DFT results

Calculations on Pt$_{3}$La$_{2}$ in Fdd2, no. 43 with r2SCAN yield an average interband ε₂ between 800 and 2500 nm of 42.